formula	case	method	formation energy with the Fermi level at midgap [eV]
anti-K2NiF4-type Bi2Ca4O	Te_Bi, in the growth that favours it most	r²SCAN+rVV10 with HSE06 band edges	-0.16